Simulation summary

| crystal | space group | functional | formation energy [eV/atom] |
|---|---|---|---|
| ordered PbTe0.75Se0.25 | R3m | r2SCAN+rVV10 | -0.51 |
| Cl3 Li1 Ni1 | R3c | r²SCAN | -1.42 |
| ordered Ba0.5Sr0.5Ru2As2 | P4/mmm | r²SCAN | -0.79 |
| Nb1 O5 V1 | Cm | r²SCAN | -2.65 |
| O6 Sc1 Tm3 | R3 | r²SCAN | -3.92 |
| ordered Cs0.5Na0.5I0.5Br0.5 | P4/nmm | HSE06 | -1.67 |
| Tl4GeTe3 | I4/mcm | r2SCAN+rVV10 | -0.22 |
| VTcBr4Cl2 | C2 | r2SCAN+U | -0.98 |